DFT results

According to DFT-PBEsol, an intermetallic Ir3Cu4Al3(100) slab (P2/m, monoclinic) (5.6 Å film) has a density of states within about 0.2 eV of the Fermi energy of 0.507 states/eV per atom. At the rMS-RPBEl level, Sr2Sc4SO7 (C2/m, monoclinic) (remark: doubtful: it includes the strain energy of another functional's geometry) shows an E_f of -3.01 eV atom⁻¹. At the HSE06+SOC level, the cesium lithium yttrium iodide Cs2LiYI6 (Fm-3m, cubic) shows a calculated largest energy gap near the Fermi level of 3.818 eV and a calculated HOMO-LUMO gap of 3.818 eV. At the DFT-PBEsol level, an intermetallic Pd6AuIn5(001) slab (Immm, orthorhombic) (13.6 Å film) shows a work function φ of 4.58 eV. According to DFT-PBEsol, the Te_Cl defect in teepleite (Na2H4BO4Cl) (1 in 4) has a net spin magnetic moment per cell of 1 μ_B and a largest atomic spin magnetic moment of 0.332 μ_B. At the hybrid DFT (HSE06) level, the calcium lanthanum aluminum nitride Ca2LaAlN (P4/mmm, tetragonal) shows a density of states within about 0.4 eV of the Fermi energy of 0.624 states/eV per atom. According to HSE12s, the (100) surface of KAu3Sn3 (Pmmn) (11.6 Å film) has a calculated band gap Eg of 0.00 eV. At the DFT (LDA) level, intermetallic CuAl5 (P-3m1, trigonal) shows a density of states within about 0.4 eV of the Fermi energy of 0.395 states/eV per atom. According to DFT-PBEsol, the neutral V_P defect in ordered GaP0.25As0.75 (Amm2, orthorhombic) (32-atom cell) (remark: doubtful: the moment doesn't fit the electron count, so bands are partly filled on this k-mesh) has a calculated HOMO-LUMO gap of 0.000 eV. At the r2SCAN+rVV10 level, the neutral V_Sc defect (13-fold site) in scandium germanide Sc3Ge2 (R-3, rhombohedral) (30-atom cell, Sc-rich) shows a ΔEf of 2.52 eV. According to DFT-PBEsol, SrCaTa2N2O4 (Pm, monoclinic) has a low-frequency dielectric constant of 46.3. According to DFT (r2SCAN), the magnesium selenide MgSe (P3121, trigonal) has a density of 4.206 g/cc, an average distance from each atom to its closest neighbor of 2.731 Å and an average nearest-neighbor distance around Mg (CN = 4) of 2.732 Å. Measurements on MgSe (cubic) find a density of 4.2 g/cm³. According to BEEF-vdW, Ta substituting for Pd in TiPd2 (I4/mmm) (1 in 18) has a density of states within about 0.4 eV of the Fermi energy of 0.769 states/eV per atom. According to DFT (r2SCAN), the (100) surface of RbCuF3 (I4/mcm) (8.8 Å film) has an average distance from each atom to its closest neighbor of 2.052 Å, a film thickness (nucleus to nucleus) of 8.343 Å and a shortest interatomic distance of 1.807 Å. At the hybrid DFT (HSE06) level, the neutral H_i defect in HfGeO4 (I41/amd, tetragonal) (36-atom cell, from the pure elements) shows a ΔEf of 2.32 eV. At the SevenNet-l3i5 (machine-learned potential) level, intermetallic Co3Zn (R-3m, rhombohedral) shows a frequency of the lowest Γ-point optical mode (negative values denote imaginary frequencies) of 73.84 cm⁻¹. At the r2SCAN+SOC level, intermetallic Zr2Cu2Zn (P4/mbm, tetragonal) shows a density of states within about 0.4 eV of the Fermi energy of 0.832 states/eV per atom. At the DFT (r2SCAN) level, the Cd_Pd defect (12-fold site) in strontium palladium phosphide SrPd3P (C2/m, monoclinic) (1 in 18) shows a cell length a of 8.451 Å, a cell parameter along the b axis of 8.358 Å, a c-axis length of 5.336 Å, a doped-site bond distance d_avg, averaged over the 2 nearest neighbours of 2.575 Å and a relative change in mean atomic volume of 1.482 %. According to DFT (r2SCAN), the Zr_V defect in intermetallic Nb2VRh (P42/mmc, tetragonal) (1 in 8) has a density of states within about 0.4 eV of the Fermi energy of 0.883 states/eV per atom. According to r2SCANh, Cd2Sn2PSb3 (C2, monoclinic) has a calculated band gap Eg of 0.39 eV. According to DFT (r2SCAN), the neutral V_Ir defect in calcium iridium oxide Ca2Ir3O8 (R-3m, rhombohedral) (26-atom cell) has an avg. 1NN radial relaxation around the defect (+ outward, − inward) of 0.260 Å and a largest atomic shift in the host crystal of 0.354 Å. According to DFT-PBEsol, the neutral Co_Al defect in intermetallic Sc2Co3Al (R-3m, rhombohedral) (24-atom cell) has a density of states within about 0.4 eV of the Fermi energy of 1.167 states/eV per atom, a spin polarization near EF of -15.41 %, a net spin magnetic moment per cell of 2.817 μ_B and a largest atomic spin magnetic moment of 0.616 μ_B. According to r2SCAN+SOC, a MgGa2GeN4(100) slab (I-42m, tetragonal) (9.2 Å film) has an EA of 5.76 eV. At the hybrid DFT (HSE06) level, SrAuSbTe3 (P21/m, monoclinic) shows a volume per atom of 31.7 Å3/atom. According to DFT (LDA), a sheet of Hf2PtSe4Te2 (remark: doubtful) has an EA of 4.86 eV. At the BEEF-vdW level, Ag2PbMnCl6 (R-3) shows a net spin moment of 0.50 μB per atom. According to DFT-PBEsol, Rb2VF2Br4 (I4/mmm) has an E_f of -1.92 eV atom⁻¹. At the PET-OMat-S (machine-learned potential) level, Ga substituting for Ge (site 2 of 2) in HfGe3O8 (C2/m) (1 in 9) shows a ΔE_sub of 0.87 eV. At the rVV10 level, VSn2S5Se (Cm) (remark: doubtful: the smearing may have much effect on the result) shows a net spin moment of 0.11 μB per atom. According to DFT-PBEsol, Ba3As2Bi (P-62m, hexagonal) has a bulk modulus of 33 GPa. According to BEEF-vdW, the Al_Si defect in calcium zinc silicide CaZn2Si2 (I4/mmm, tetragonal) (1 in 10) has a density of states within about 0.4 eV of the Fermi energy of 0.205 states/eV per atom. According to DFT (r2SCAN), the O_N defect (next to 3 Nb and 3 V) in hafnium niobium vanadium nitride Hf2NbVN4 (P3m1, trigonal) (1 in 16) has a density of states within about 0.4 eV of the Fermi energy of 0.373 states/eV per atom.